[CCSD(T)//ωB97X-D3(BJ)] the gas-phase dissociative electron attachment e⁻ + MnS → Mn + S⁻ (remark: not checked against measurements): thermodynamic threshold (T = 0 K) = 0.77 eV
[PBE0-D3(BJ)//ωB97X-D3(BJ)] gas-phase dissociative ionization e⁻ + ZnEtPh → ZnEt⁺ + Ph + 2 e⁻ (remark: not checked against measurements): thermodynamic threshold (T = 0 K) = 10.31 eV
[PBE0-D3(BJ)//ωB97X-D3(BJ)] dissociation of an isolated TaH2Cl3 molecule into TaH2Cl2 and Cl⁻ upon capture of a free electron (remark: not checked against measurements): thermodynamic threshold (T = 0 K) = 0.68 eV
[PBE0-D3(BJ)//ωB97X-D3(BJ)] the gas-phase dissociative electron attachment e⁻ + ZnMe2(NMe3) → ZnMe(NMe3)⁻ (as loosely held pieces) + CH3 (remark: not checked against measurements): thermodynamic threshold (T = 0 K) = 2.51 eV
[r2SCAN-D4//ωB97X-D3(BJ)] dissociation of an isolated IrBr(CO)2 molecule into Ir(CO)2 and Br⁻ upon capture of a free electron (remark: not checked against measurements): thermodynamic threshold (T = 0 K) = 0.34 eV
[B2GP-PLYP-D3(BJ)//ωB97X-D3(BJ)] gas-phase dissociative electron attachment e⁻ + AlMeCl2 → AlMeCl + Cl⁻ (remark: not checked against measurements): thermodynamic threshold (T = 0 K) = 1.54 eV
[B2GP-PLYP-D3(BJ)//ωB97X-D3(BJ)] the gas-phase dissociative ionization e⁻ + Ca(allyl) → Ca + allyl⁺ + 2 e⁻ (remark: not checked against measurements): thermodynamic threshold (T = 0 K) = 9.44 eV
[r2SCAN-D4//ωB97X-D3(BJ)] the gas-phase dissociative ionization e⁻ + FeCpH(CO)2 → FeCp(CO)2⁺ + H + 2 e⁻ (remark: not checked against measurements): thermodynamic threshold (T = 0 K) = 10.09 eV